Relaxed structures from a DFT study of Ba on Hf's site next to S on O's site in HfO2 (P21/c); on the O site with 3 Hf at 2.04 to 2.14 Å

They can include metastable forms, forms that only their symmetry keeps from distorting, and reference structures, such as a clean host or a free molecule. Many lattices were held, and may come from another functional. Learned potentials proposed many of the starting structures, and made any amorphous part.

A supercell with the defect (1 Ba, 47 Hf, 95 O and 1 S atoms), relaxed in r2SCAN:
144
Lattice="-4.2489 10.3633 -5.2169 4.2489 10.3633 5.2169 11.0918 -5.1816 -5.2374" pbc="T T T"
Ba 7.858 5.234 -9.063
O 6.003 6.636 -7.823
O 6.467 3.688 -7.675
O 6.64 9.141 -7.734
O 8.482 11.254 -7.083
O 8.432 0.843 -7.025
O 3.31 6.003 -7.013
Hf 5.084 4.981 -6.752
Hf 5.077 10.116 -6.736
O 8.491 5.91 -6.616
Hf 7.264 2.361 -6.314
Hf 7.315 7.527 -6.319
Hf 2.203 7.55 -6.327
O 8.988 -1.687 -6.054
O 9.055 3.368 -6.107
O 3.892 3.471 -6.002
O 3.92 8.606 -6.04
O -1.233 8.651 -6.001
O 9.027 8.678 -6.033
O 10.791 -3.761 -5.54
O 5.712 1.25 -5.338
O 10.809 1.315 -5.343
O 0.644 6.422 -5.346
O 5.72 6.421 -5.285
O 10.892 6.464 -5.309
O 10.829 11.547 -5.334
O 0.641 11.601 -5.324
O 5.693 11.6 -5.337
O 6.227 3.927 -5.103
O 1.143 9.089 -5.149
O 6.224 9.094 -5.128
O 7.999 12.058 -4.455
O 8.004 1.754 -4.382
O 2.934 6.913 -4.398
O 2.879 12.127 -4.395
O 7.972 7.027 -4.304
Hf 9.719 2.845 -4.166
Hf -0.067 13.132 -4.175
Hf 9.675 13.139 -4.156
Hf 9.773 -2.383 -4.147
Hf 4.667 2.804 -4.139
Hf -0.385 7.94 -4.136
Hf 4.682 7.962 -4.139
Hf 9.752 7.996 -4.137
Hf 4.647 13.149 -4.139
Hf 6.867 0.2 -3.712
Hf 11.834 0.335 -3.733
Hf 1.784 5.395 -3.709
Hf 6.866 5.417 -3.712
Hf 11.968 5.412 -3.708
Hf 1.794 10.487 -3.655
Hf 6.851 10.552 -3.711
Hf 11.972 10.577 -3.719
Hf 6.862 15.761 -3.717
O 8.601 4.382 -3.474
O 3.564 9.531 -3.452
S -2.387 12.999 -3.506
O 3.498 14.7 -3.45
O 8.584 -0.868 -3.444
O 3.474 4.29 -3.389
O 8.603 9.53 -3.439
O -1.085 9.602 -3.375
O 8.557 14.685 -3.443
O 10.387 11.632 -2.76
O 5.295 1.322 -2.717
O 10.348 1.389 -2.736
O 0.198 6.488 -2.715
O 5.28 6.504 -2.696
O 10.389 6.521 -2.729
O 0.312 11.717 -2.676
O 5.308 11.692 -2.733
O 5.282 16.886 -2.739
O 5.794 -1.344 -2.52
O 5.801 3.834 -2.516
O 0.678 3.856 -2.532
O 10.88 3.868 -2.531
O 0.973 8.953 -2.452
O 5.825 9.007 -2.509
O 10.907 9.015 -2.535
O 5.788 14.194 -2.514
O 0.658 14.251 -2.534
O 7.598 0.817 -1.802
O 2.505 5.999 -1.787
O 7.583 6.008 -1.762
O 12.71 6.076 -1.848
O 2.556 11.214 -1.771
O 7.611 11.231 -1.811
O 2.506 16.393 -1.781
O 2.457 0.872 -1.656
Hf 9.334 10.152 -1.553
Hf 4.214 -0.23 -1.522
Hf -0.936 4.999 -1.536
Hf 4.241 4.957 -1.526
Hf 9.336 4.986 -1.536
Hf 4.259 10.145 -1.522
Hf 4.253 15.327 -1.542
Hf -0.891 15.358 -1.474
Hf -0.854 10.142 -1.434
Hf 1.276 2.479 -1.171
Hf 6.506 2.357 -1.147
Hf 11.5 2.389 -1.112
Hf 1.372 7.535 -1.076
Hf 6.446 7.557 -1.094
Hf 11.551 7.572 -1.103
Hf 1.361 12.733 -1.066
Hf 6.454 12.74 -1.09
Hf 1.306 17.921 -1.097
O 8.205 3.404 -0.877
O 13.099 3.542 -0.827
O 3.116 8.6 -0.803
O 8.168 8.631 -0.826
O 3.07 13.82 -0.84
O 3.119 3.392 -0.734
O 4.877 6.437 -0.092
O 9.973 6.448 -0.122
O 4.891 11.622 -0.129
O 0.017 19.248 -0.128
O 0.21 4.041 0.049
O 10.436 3.928 0.101
O 5.493 3.985 0.064
O 0.255 9.112 0.125
O 5.397 9.122 0.102
O 10.473 9.115 0.086
O 0.273 14.278 0.094
O 5.373 14.293 0.099
O 2.096 6.867 0.826
O 12.291 6.912 0.79
O 7.178 6.962 0.831
O 2.099 12.084 0.804
O 7.184 12.089 0.834
O 2.019 17.368 0.863
Hf 3.813 7.99 1.079
Hf 8.92 8.006 1.073
Hf 3.8 13.176 1.055
Hf 6.057 5.453 1.532
Hf 6.006 10.579 1.518
O 2.464 4.203 1.716
O 2.605 9.489 1.785
O 7.736 9.52 1.821
O 2.629 14.703 1.772
O 4.468 11.713 2.433
O 4.418 6.503 2.506
O 4.951 9.031 2.664
Hf 3.312 10.144 3.649
